Computed values

RaAgPoF (P4/nmm)
functional: HSE06
calculated energy band gap: 1.3 eV

Sc2Cu2Zn (P4/mbm), (100) slab, 7.0 Å thick film
functional: mBEEF
calculated energy band gap: 0.0 eV

Pt4Sn (I4/m)
functional: vdW-DF2
calculated energy band gap: 0.0 eV

ScAuCuGa (F-43m), (110) slab, 11.2 Å thick film
functional: r2SCAN
calculated energy band gap: 0.0 eV

ordered In0.2Ga0.8Sb (Imm2)
functional: r²SCAN+D4
calculated energy band gap: 0.2 eV

ordered LaP0.8As0.2 (Immm), (100) slab, 8.5 Å thick film
functional: N12
calculated energy band gap: 0.4 eV

TaWMo4Al2 (R-3m)
functional: HSE06
calculated energy band gap: 0.0 eV

ZnSe (Pmmn), (100) slab, 8.0 Å thick film
functional: HSE06
calculated energy band gap: 2.9 eV
experiment: bulk ZnSe (phase not stated): band gap 2.7 eV (300 K, direct; zincblende and wurtzite not distinguished)

beta-Co2As2O7 (C2/m), (110) surface, 9.9 Å film
functional: r2SCAN
calculated energy band gap: 1.5 eV

BaMnF6 (R-3m)
functional: HSE06
calculated energy band gap: 5.2 eV

hcp Al (P63/mmc), (10-11) surface, 19.6 Å film
functional: HSE06
calculated energy band gap: 0.0 eV
experiment: bulk Al (phase not stated): band gap 0 eV (a metal, no gap)

Mg8Ag6Sn (R-3)
functional: HSE06
calculated energy band gap: 0.0 eV